| crystal | symmetry | case | functional | result | expt. |
|---|---|---|---|---|---|
| ordered In0.25Ga0.75Sb0.5As0.5 | Pmm2 | - | hybrid DFT (HSE06) | formation energy referenced to the Pmm2 phases of InGa3As4 and InGa3Sb4 29.37 meV atom⁻¹ | - |
| Zn3CdMg2Te6 | P3m1 | under biaxial strain of +0.8% in the (0001) plane | evGW0@r2SCAN | calculated minimum direct band gap 2.445 eV | - |
| cubic Ca2Sn | Fm-3m | +2% uniaxial strain along [001] | r2SCAN+D3(BJ) | calculated Eg 0.8 eV | unstrained Ca2Sn (Pnma): band gap = 0.9 eV (298 K) |
| ordered Al0.5In0.25Ga0.25 | P4/mmm | - | DFT-PBEsol | mean atomic volume 19 A^3/atom | - |
| Ru3Ti5 | P4/mmm | - | hybrid DFT (HSE06) | mean atomic volume 15 A^3/atom | - |
| CuSr2O3 | Immm | - | DFT (LDA) | DOS within ~0.2 eV of EF 0.118 states/eV per atom | - |
| TiWGe2 | P-6m2 | - | DFT (LDA) | formation energy -0.2 eV atom⁻¹ | - |
| Ag2HgGeS3Se | Cm | - | PET-OMat-S+D3(BJ) (machine-learned potential) | Voigt–Reuss–Hill shear modulus 13.56 GPa; isotropic Young's modulus in the Voigt–Reuss–Hill (VRH) scheme 37.00 GPa; Poisson's ratio (Voigt–Reuss–Hill average) 0.365; longitudinal wave velocity of the polycrystalline aggregate 3.292 km s⁻¹; polycrystalline transverse sound velocity 1.520 km s⁻¹; θD from the mean sound velocity 178.0 K | - |